a-InGaO (In:Ga = 2:1), In atom (bonded to 5 O; to 6 O without the defect; 2.72 Å from the defect) at two interstitial H from a split H2 (charge 0; as one H on metal and a hydroxyl; the metals nearest to either H are In at 1.8 Å, Ga at 2.6 Å, In at 2.7 Å, In at 2.7 Å and In at 2.8 Å) by LAK on r2SCAN geometries (remark: such values missed their lab check, which had only other elements; a learned potential made the glass) => ¹¹⁵In nuclear quadrupole coupling constant (C_Q) -320 MHz